{"compound": "zinc-blende Si0.5Ge0.5", "space_group": "F-43m, cubic", "system": "H_i–Ga_Si, an ordered alloy, charge 0, Cs symmetry, atom: the defect's H, with 1 Ge and 1 Ga as neighbours", "method": "r2SCAN", "remark": "nearly free or unstable along this axis, and far from harmonic", "minimum principal value of the onsite force-constant tensor Φ_ii (all other atoms clamped) [eV/Å²]": 0.19}
{"compound": "interstitial H in a stack of amorphous HfO2 between Pt(111) electrodes", "system": "1.9 Å from the electrode's outer plane at interface 1, 9.9×10¹³ per cm²", "method": "LAK", "remark": "one site in one model; run without spin; only its sign was checked against measurements", "electron Schottky barrier shift (positive if the effective work function rises) [eV]": -0.17}
{"compound": "dissociation of adsorbed TiI2 into adsorbed TiI and adsorbed I on the Si-terminated (021) surface of C49-TiSi2 (indexed with a < c < b)", "method": "harmonic transition-state theory on rev-vdW-DF2", "remark": "this method missed its lab check on barriers", "lg(k_fwd/s⁻¹) at 200 °C": 8.0, "lg(k_fwd/s⁻¹) at 300 °C": 8.7, "lg(k_fwd/s⁻¹) at 400 °C": 9.3, "base-10 logarithm of the per-site reverse rate constant in s⁻¹ at 300 °C and unit coverages": 7.5}
{"compound": "gas-phase reaction MoCl4(NMe2) → MoCl4 + NMe2", "method": "PBE0-D3(BJ)", "d_reactant(Mo-N), leaving ligand [Å]": 1.850, "overall Wiberg-Mayer bond order between the leaving ligand and the rest of the complex": 1.34, "relaxed force constant of the breaking bond [N/m]": 455, "Bader charge of the leaving ligand in the reactant [e]": -0.07, "electronic dissociation energy with fragments kept at their geometries in the reactant [kJ/mol]": 364}
{"compound": "gaseous Sb(OEt)3", "system": "name: triethoxoantimony", "method": "ωB97M-V//ωB97X-D3(BJ)", "proportion of O 2p character in the vertically ionised molecular orbital [%]": 56, "proportion of Sb 5p character in the vertically ionised molecular orbital [%]": 15, "proportion of Sb 5s character in the vertically ionised molecular orbital [%]": 12, "proportion of C 2p character in the vertically ionised molecular orbital [%]": 8, "proportion of H 1s character in the vertically ionised molecular orbital [%]": 6, "rms radius of the hole orbital for vertical ionization [Å]": 2.1}
{"compound": "Si dangling-bond defect with one Si–O and two Si–Si back bonds near the interface of the HfO2/nitrided SiO2 bilayer on (001)-oriented Si", "system": "0.4 Å into the Si from interface 4, the lower (001) face of Si against SiO2, total charge 0, reaction: Si• + H2 → Si-H + H", "method": "HSE06", "remark": "one path at one site in one model; the released atom ends up bonded, not free; more than one step, with one saddle converged; this method missed its lab check", "activation energy of the forward reaction [eV]": 0.97}
{"compound": "gas-phase reaction [Ti(OiPr)4]2 → 2 Ti(OiPr)4", "method": "PBE0-D3(BJ)", "remark": "not checked against measurements", "Δ_dissH(298 K) [kJ/mol]": 80.3, "ΔS_rxn at 298 K and 1 bar [J/(mol K)]": 256}
{"compound": "gaseous Si(vinyl)2⁺", "system": "doublet, cation of: divinylsilicon", "method": "ωB97X-D3(BJ)", "q_Hirshfeld(Si) [e]": 0.64, "Hirshfeld charge on each vinyl ligand [e]": 0.18, "net Hirshfeld spin population at the Si site": 0.75, "Hirshfeld spin population on each vinyl ligand": 0.12}
{"compound": "the gas-phase reaction BMe2(NEtMe) → BMe2(NHMe) + C2H4", "method": "transition-state theory on PBE0-D3(BJ)", "remark": "not checked against measurements", "decadic logarithm of k∞ in s⁻¹ at a temperature of 200 °C": -24.2, "decadic logarithm of k∞ in s⁻¹ at a temperature of 300 °C": -17.6, "decadic logarithm of k∞ in s⁻¹ at a temperature of 400 °C": -12.9}
{"compound": "perovskite CaTiO3 with 2 N for O and 1 O vacancy in 8 formula units", "system": "lowest arrangement found, stress-free, space group P1, pseudocubic axes a ≤ b ≤ c", "method": "PBEsol", "remark": "not checked against measurements; the cell is polar, so this may be a frozen ferroelectric's response; includes local shifts around the defects", "ionic polarisation using formal charges [μC cm⁻²]": 7.9}
{"compound": "amorphous InGaZnO4 (cooled at 3 K/ps)", "system": "O atom (neighbours Ga at 1.81 Å (which has 4 O), Zn at 1.93 Å (4 O), Ga at 1.95 Å (4 O); 2.59 Å from the defect) at interstitial H (charge -1; as H on metal; nearest metals Ga at 1.6 Å, Zn at 2.0 Å, Zn at 2.4 Å, Ga at 3.1 Å and Zn at 3.1 Å)", "method": "HSE06 ΔSCF on r2SCAN geometries", "remark": "not checked against measurements; a learned potential made the glass; usually not the lowest form at this charge; without the cell's charged background, about 0.2 eV higher per unit of positive charge", "O 1s binding energy relative to the average for oxygen in the defect-free film [eV]": -0.31}
{"compound": "Pt_Co defect 0.1 Å beneath the Co/Si-terminated (100) surface of CoSi", "method": "rev-vdW-DF2", "remark": "this method missed its lab check on pure metals", "segregation energy E_seg with respect to the same type of site at a depth of 4.3 Å (negative if this site is favoured) [eV]": -1.30}